Simulation summary

Task: estimate the RPBE//r2SCAN+rVV10 result for the removal of one surface atom as CuI(g) on I/Cu(110) with 1.4 I atoms nm⁻² adsorbed on the originally clean surface (in-plane supercell area: 0.72 nm2) (remark: not checked against measurements; an upper bound).
Answer: E_removal (easiest site found, any ligands from the surface) 2.81 eV

Task: estimate the HSE06//r2SCAN+rVV10 result for the removal of one surface atom as SiBr(g) on Si(100)-(2×1):H (one H on each dimer atom) with 6.8 H per nm² replaced by Br (in-plane supercell area: 1.18 nm2) (remark: not checked against measurements; an upper bound).
Answer: E_removal (easiest site found, any ligands from the surface) 5.89 eV

Q: What does RPBE//r2SCAN+rVV10 give for the removal of one surface atom as AlH3(g) on H/Al(110) with 13.3 H atoms nm⁻² adsorbed on the originally clean surface (in-plane supercell area: 0.90 nm2) (remark: not checked against measurements; a rebuilt layer, which a real surface needn't reach; an upper bound)?
A: The E_removal (easiest site found, any ligands from the surface) is 1.06 eV.

Task: estimate the r2SCAN+rVV10 result for the removal of one surface atom as SiH(g) on (2×1)-reconstructed Si0.5Ge0.5(100) surface with every dimer atom capped by a single H, after adsorbing 13.1 × 10¹⁴ O atoms/cm² (in-plane supercell area: 1.23 nm2) (remark: not checked against measurements; a rebuilt layer, which a real surface needn't reach; an upper bound; one random arrangement of the alloy).
Answer: E_removal (easiest site found, any ligands from the surface) 5.89 eV